Simulation summary

formula & symmetry & case & method & result \\
\hline
ordered Si2.5Ge0.5N4 & Pm & - & DFT-PBE & cell parameter a 7.718 Å; unit-cell parameter b 2.955 Å; cell length c 7.741 Å \\
TaMoSe2Te2 & P-6m2 & Cl substituting for Te, 1 in 8 & rev-vdW-DF2 & cell parameter a 3.464 Å; cell length c 13.26 Å; mean distance between the dopant and its 3 nearest neighbours 2.476 Å; per-atom volume change ΔV/V_0 -2.571 % \\
ordered Ga0.75Al0.25N & Pm & - & DFT-PBEsol & cell parameter a 5.141 Å; unit-cell parameter b 3.164 Å; cell length c 5.477 Å; crystallographic density D_x 5.446 g cm⁻³; mean nearest-neighbor separation 1.918 Å; cell angle beta (conventional cell) 90.04 deg \\
GeSi3C3Sn & P3m1 & - & DFT-PBEsol & cell parameter a 3.364 Å; cell length c 11.41 Å \\